First-principles data

Re₂Pt₂SnSb (#160) was studied in PW91, where its average DOS within approximately ±0.2 eV of the Fermi level equals 1.010 states/eV per atom, its degree of spin polarisation around E_F equals -4.03 % and its largest single-site spin moment (m_max) equals 1.375 Bohr magnetons. Within DFT (LDA), TiSn₂Se₆ (#12) is found to have an average DOS within approximately ±0.2 eV of the Fermi level of 0.338 states/eV per atom. Co₇Ni (#25) was studied in WC, where its average DOS within approximately ±0.2 eV of the Fermi level equals 0.846 states/eV per atom, its degree of spin polarisation around E_F equals -61.18 % and its largest single-site spin moment (m_max) equals 1.666 Bohr magnetons. Within RPBE, a 2D form of HfWS₂Se₂ is found to have an average DOS within approximately ±0.2 eV of the Fermi level of 0.534 states/eV per atom. Within DFT (LDA), Mo2W3N5 (P-6m2) is found to have an average DOS within approximately ±0.2 eV of the Fermi level of 0.576 states/eV per atom. NiAs-type IrSn (#194) was studied in LDA (VWN), where its average DOS within approximately ±0.2 eV of the Fermi level equals 0.406 states/eV per atom and its mean Fermi velocity ⟨v_F⟩ equals 7.509 10⁵ m/s. Nb₂Mo₂CO₃ (#156) (in the Nb₂Mo₂CN₃ lattice) was studied in vdW-DF, where its average DOS within approximately ±0.2 eV of the Fermi level equals 0.700 states/eV per atom. A sheet of VS2 (on the lattice of VSe2) was studied in DFT-r2SCAN (remark: doubtful), where its average DOS within approximately ±0.2 eV of the Fermi level equals 0.391 states/eV per atom. Within DFT-r2SCAN, Mn₅FeSn₂ (#38) ((010) plane strained biaxially by -1.2%) is found to have an average DOS within approximately ±0.2 eV of the Fermi level of 0.826 states/eV per atom, a degree of spin polarisation around E_F of -40.73 % and a largest single-site spin moment (m_max) of 3.002 Bohr magnetons. Within DFT-PBE, Ti₃Ir₃GeSi₂ (#174) ((0001) plane strained biaxially by -1%) is found to have an average DOS within approximately ±0.2 eV of the Fermi level of 0.655 states/eV per atom. Within DFT-PBE, GeSn₇ (#215) (remark: doubtful) is found to have an average DOS within approximately ±0.2 eV of the Fermi level of 0.096 states/eV per atom. Within DFT-PBE, WSiC₂ (#156) ((0001) plane strained biaxially by +1.5%) is found to have an average DOS within approximately ±0.2 eV of the Fermi level of 0.253 states/eV per atom, a mean Fermi velocity ⟨v_F⟩ of 4.712 10⁵ m/s, a strain energy of 7.433 meV/atom and a direction-averaged in-plane stress σ_ip (positive for tension) of 6.692 GPa. AlB2-type yttrium diboride was studied in DFT-PBEsol, where its average DOS within approximately ±0.2 eV of the Fermi level equals 0.330 states/eV per atom and its mean Fermi velocity ⟨v_F⟩ equals 6.014 10⁵ m/s. Within DFT-PBE, InAl₃C₃ (#187) is found to have an average DOS within approximately ±0.2 eV of the Fermi level of 0.261 states/eV per atom. Ga₂Al₂N₃Sb (#6) (-2.25% (001) biaxial strain, out-of-plane dimension fixed) was studied in DFT-PBEsol, where its average DOS within approximately ±0.2 eV of the Fermi level equals 0.096 states/eV per atom, its strain energy equals 14.31 meV/atom and its direction-averaged in-plane stress σ_ip (positive for tension) equals -7.176 GPa. Within WC, IrNiSi₂ (#31) is found to have an average DOS within approximately ±0.2 eV of the Fermi level of 0.171 states/eV per atom.